Computed values

Compound & Symmetry & System & Theory & min. optical phonon freq. at Γ (imag. as negative) [cm^-1] \\
\hline
Be$_{3}$HgS$_{3}$Se & P3m1 & - & HSE06 & 43.24 \\
TaPt$_{5}$ & Cmmm & at p = 4 GPa & PBEsol & 100.0 \\
Mg$_{2}$Pt$_{6}$B & Fm$\bar{3}$m & - & BEEF-vdW & 46.87 \\
Cs$_{2}$AgI & R3m & - & MACE-MPA-0 (machine-learned potential) & 34.70 \\